First-principles data

compound	system	method	remark	result
the aqueous equilibrium [Ga(H2O)6]³⁺ + H2P2O7²⁻ ⇌ [Ga(H2P2O7)(H2O)4]⁺ + 2 H2O	ligand, in any protonation state: pyrophosphate	PBE0-D3(BJ)/SMD//B3LYP-D4 with no outer waters	the same calculation in ωB97M-V/SMD missed its lab check; the method's mean absolute error on like measurements is 8.8 log units	common logarithm of the equilibrium binding constant at 25 °C 21.3
undercoordinated Ge atom (three bonds to Si, one dangling bond) near the boundary between SiO2 and the (001) surface of relaxed Si0.75Ge0.25	0.5 Å into the Si0.75Ge0.25 from interface 2, total charge 0, reaction: Ge• + H2 → Ge-H + H	HISS + transition-state theory with a kT/h prefactor	one path at one site in one model; the same calculation in HSE06 missed its lab check	log10 kf (kf in s⁻¹, ZPE-corrected) at 125 °C -2.8; log10 kf (kf in s⁻¹, ZPE-corrected) at 400 °C 3.9